Computed values

formula & symmetry & case & functional & result & experimental value \\
\hline
Rb$_{2}$Pt$_{3}$Se$_{4}$ & Fmmm, No. 69 & - & r2SCAN+rVV10 & density 7.41 g/cm³; energy above competing phases 14 meV/atom; cohesive energy 4.19 eV/atom & - \\
Y$_{8}$Fe$_{2}$As$_{9}$ & C2/m, No. 12 & - & r2SCAN & density 5.65 g/cm³; energy above competing phases 28 meV/atom; cohesive energy 5.10 eV/atom; states at Fermi level 0.15 per eV per atom & - \\
rutile PtO$_{2}$ & - & - & r2SCAN+rVV10 & density 11.64 g/cm³; energy above competing phases 41 meV/atom; cohesive energy 4.57 eV/atom; states at Fermi level 0.26 per eV per atom & PtO2 (P-3m1): density 10.2 g/cm³ \\
Ti$_{2}$InN MAX phase & - & - & PBE & density 6.41 g/cm³; energy above competing phases -68 meV/atom; cohesive energy 5.61 eV/atom; states at Fermi level 0.64 per eV per atom & density 6.54 g/cm³ (hexagonal, X-ray density) \\
V$_{2}$MoO$_{8}$ & P1, No. 1 & spin-paired calculation & r2SCAN+rVV10 & density 3.82 g/cm³; cohesive energy 5.82 eV/atom & - \\
Mn$_{2}$CrO$_{6}$ & P4$_{2}$/mnm, No. 136 & - & r2SCAN+U & density 5.12 g/cm³; energy above competing phases 14 meV/atom & - \\
HgGa$_{2}$Te$_{4}$ & I-42m, No. 121 & - & r2SCAN+rVV10 & density 6.58 g/cm³; energy above competing phases 181 meV/atom; cohesive energy 2.57 eV/atom; states at Fermi level 0.08 per eV per atom & HgGa2Te4 (I-4): density 6.42 g/cm³ (direct experimental density, not x-ray) \\
NaLi2P & Fm-3m & - & r2SCAN & density 1.87 g/cm³; energy above competing phases 27 meV/atom; cohesive energy 2.57 eV/atom & - \\
ScZnSi & I-4m2, No. 119 & spin-paired calculation & r2SCAN & density 4.38 g/cm³; cohesive energy 3.89 eV/atom; states at Fermi level 0.472 per eV per atom & - \\
Lu$_{2}$MgSe$_{4}$ & Fd-3m, No. 227 & - & r2SCAN+rVV10 & density 6.18 g/cm³; energy above competing phases -2 meV/atom; cohesive energy 5.03 eV/atom & - \\
Li$_{2}$Cu & Ibam, No. 72 & - & r2SCAN+rVV10 & density 2.61 g/cm³; cohesive energy 2.42 eV/atom; states at Fermi level 0.375 per eV per atom & - \\
Gd3AuO4F2 & P-1 & - & r2SCAN & density 8.45 g/cm³; cohesive energy 6.16 eV/atom & - \\